First-principles data

Q: What does DFT (r2SCAN) give for Lu2Hf2O7 (C2/m)?
A: The theoretical density is 7.92 g cm⁻³, the energy relative to competing phases is 129 meV atom⁻¹ and the atomisation energy per atom is 7.47 eV atom⁻¹.
In experiments on Lu2Hf2O7 (defect-fluorite, Fm-3m), the density is 9.95 g/cm³.

Q: What does r2SCAN+rVV10 give for Rh2SnTe (No. 11)?
A: The theoretical density is 10.07 g cm⁻³, the energy relative to competing phases is 39 meV atom⁻¹, the atomisation energy per atom is 4.85 eV atom⁻¹ and the total density of states (TDOS) at E_F is 0.50 per eV per atom.

Q: What does r2SCAN+rVV10 give for ZnBe3Te4 (No. 156)?
A: The theoretical density is 5.25 g cm⁻³, the energy relative to competing phases is 29 meV atom⁻¹ and the atomisation energy per atom is 3.37 eV atom⁻¹.

Q: What does DFT (r2SCAN) give for Zr3AuGa (No. 31)?
A: The theoretical density is 8.82 g cm⁻³, the energy relative to competing phases is 44 meV atom⁻¹, the atomisation energy per atom is 5.19 eV atom⁻¹ and the total density of states (TDOS) at E_F is 1.03 per eV per atom.

Task: estimate the DFT (r2SCAN) result for Ba4Nb9HO16 (No. 129).
Answer: theoretical density 6.76 g cm⁻³, energy relative to competing phases 32 meV atom⁻¹, atomisation energy per atom 6.48 eV atom⁻¹ and total density of states (TDOS) at E_F 0.16 per eV per atom

Q: What does DFT (r2SCAN) give for ZrInAl2 (No. 139)?
A: The theoretical density is 5.60 g cm⁻³, the energy relative to competing phases is 113 meV atom⁻¹, the atomisation energy per atom is 4.17 eV atom⁻¹ and the total density of states (TDOS) at E_F is 0.35 per eV per atom.

Q: What does DFT (r2SCAN) give for orthorhombic dicalcium silicide (No. 62)?
A: The theoretical density is 2.18 g cm⁻³, the energy relative to competing phases is -43 meV atom⁻¹ and the atomisation energy per atom is 3.49 eV atom⁻¹.
In experiments on Ca2Si (Pnma), the density is 2.17 g/cm³ (PbCl2 type).

Task: estimate the r2SCAN+rVV10 result for alpha-cadmium indium selenide.
Answer: theoretical density 5.45 g cm⁻³, energy relative to competing phases -22 meV atom⁻¹ and atomisation energy per atom 3.19 eV atom⁻¹
When CdIn2Se4 (P-42m) is measured, the density is 5.54 g/cm³ (direct experimental density, not x-ray).

Task: estimate the DFT (r2SCAN) result for platinum digermanide (PtGe2) (No. 58).
Answer: theoretical density 10.62 g cm⁻³, energy relative to competing phases 16 meV atom⁻¹, atomisation energy per atom 4.79 eV atom⁻¹ and total density of states (TDOS) at E_F 0.34 per eV per atom

Task: estimate the DFT (r2SCAN) result for La11AgAl6B60 (P4/mmm).
Answer: theoretical density 4.63 g cm⁻³, energy relative to competing phases 26 meV atom⁻¹, atomisation energy per atom 6.20 eV atom⁻¹ and total density of states (TDOS) at E_F 0.15 per eV per atom

Q: What does DFT (r2SCAN) give for lead metaniobate (PbNb2O6) (No. 15)?
A: The theoretical density is 6.82 g cm⁻³, the energy relative to competing phases is -15 meV atom⁻¹ and the atomisation energy per atom is 6.22 eV atom⁻¹.
Experimentally, PbNb2O6 (phase not stated) has a density of 6.6 g/cm³ (298 K).

Q: What does r2SCAN+rVV10 give for Mg2ZnBeTe4 (No. 82)?
A: The theoretical density is 4.52 g cm⁻³, the energy relative to competing phases is 27 meV atom⁻¹ and the atomisation energy per atom is 3.12 eV atom⁻¹.

Task: estimate the DFT (r2SCAN) result for Sr3AlHfTaO9 (No. 158).
Answer: theoretical density 7.04 g cm⁻³, energy relative to competing phases 19 meV atom⁻¹ and atomisation energy per atom 6.70 eV atom⁻¹

Task: estimate the DFT (r2SCAN) result for LaUPt2 (No. 59).
Answer: theoretical density 13.17 g cm⁻³, energy relative to competing phases 5 meV atom⁻¹, atomisation energy per atom 6.24 eV atom⁻¹ and total density of states (TDOS) at E_F 0.84 per eV per atom

Q: What does DFT (r2SCAN) give for Ni12Cu2Al13Ge2 (P-3m1)?
A: The theoretical density is 6.22 g cm⁻³, the energy relative to competing phases is 42 meV atom⁻¹, the atomisation energy per atom is 4.61 eV atom⁻¹ and the total density of states (TDOS) at E_F is 0.30 per eV per atom.

Task: estimate the DFT (r2SCAN) result for NaZrPd6 (No. 123).
Answer: theoretical density 9.81 g cm⁻³, energy relative to competing phases 33 meV atom⁻¹, atomisation energy per atom 4.40 eV atom⁻¹ and total density of states (TDOS) at E_F 0.73 per eV per atom